DFT results

the coincidence interface of NiAl(110) with Ta-terminated WC-type TaN(0001) (13:20 coincidence cell, rotation angle 16.1°, TaN strained by 1.5% and -0.6%) was studied in GGA-PBEsol (remark: not checked against measurements; an idealized interface), where its work of cleaving inside the NiAl, leaving its interfacial layer attached equals 3.20 J/m². gaseous IrMeF (name: fluoro(methyl)iridium) was studied in B2GP-PLYP-D3(BJ)//ωB97X-D3(BJ) (remark: not checked against measurements; includes a large, rough spin-orbit shift; a ground state's spin is unsure), where its adiabatic electron affinity (the anion is rearranged) equals 2.52 eV. Within optB88-vdW//rev-vdW-DF2, the cleavage of adsorbed CH3CH2CH3 into adsorbed CH3CH2CH2 and one H adatom on the Si-terminated (021) face of TiSi2 in the C49 structure (lattice constants ordered a < c < b) (remark: the same calculation in rev-vdW-DF2 missed its lab check) is found to have an activation barrier from the adsorbed reactant of 1.62 eV and an energy of the transition state relative to the gas-phase reactant of 1.27 eV. A Cl atom (bonded to Si; accepting 2 H bonds from N; one of 2 alike) of intact adsorbed SiCl4 on amorphous Si3N4 (NH2: 4.3 nm⁻², NH: 4.3 nm⁻²) (areal coverage of 0.86 per square nanometer) was studied in HSE06 ΔSCF on r2SCAN+rVV10 geometries (remark: not checked against measurements; one small patch, and a learned potential made the glass; the surface is metastable, as it has a lower form; a bond of the surface opens), where its core-level Cl 2p3/2 binding-energy shift (relative to Cl bonded to Si in gaseous SiCl4) equals -4.79 eV. Within transition-state theory on r2SCAN-D4//PBE0-D3(BJ), the gas-phase reaction SnMe3(NMe2) → SnHMe3 + MeN=CH2 (remark: not checked against measurements) is found to have a log10 of the high-pressure rate constant in s⁻¹ (200 °C) of -12.9, a log10 of the high-pressure rate constant in s⁻¹ (300 °C) of -8.3 and a log10 of the high-pressure rate constant in s⁻¹ (400 °C) of -5.1. A surface Co atom (bonded to 7 Si, and to C of the adsorbate; 0.4 Å below the adsorbate-free surface's top heavy atom) beside reacted CF3 (split into CF2 (on Co and Si) and F (on Si)) on bare CoSi2(111), ending in a Si-Co-Si trilayer (coverage 0.91 per nm²) was studied in r2SCAN+rVV10 (remark: other products may be lower), where its shortest bond length Co-Si equals 2.26 Å, its longest bond length Co-Si equals 2.47 Å and its bond length Co-C (to the adsorbate) equals 1.98 Å. Within rev-vdW-DF2, the band of the symmetric Si-O stretch of O bonded to C and Si (mixed with the Si-C stretch of CH2 bonded to C and Si; one mode per cell) at the reacting site after the step Si-H* + Si(nPr)(OMe)3 → Si-Si(nPr)(OMe)2* + MeOH on Si(100)-(2×1):H with one H bonded to each Si of every dimer (computational cell 1.2 nm² in area) (remark: the product may have lower forms) is found to have a harmonic wavenumber of 736 cm-1. Within HSE, PtCaSi [Pnma, No. 62] (r2SCAN-relaxed structure, b < a < c) is found to have a ballistic conductance per area (across the (111) plane) of 0.502 ×10¹⁵ S/m².